Computed values

When In3Ga2P2Sb3 in C2 (-0.8% biaxial strain in the (010) plane) is calculated with r2SCAN+D3(BJ), the cell volume per atom is 27.9 Å^3/atom.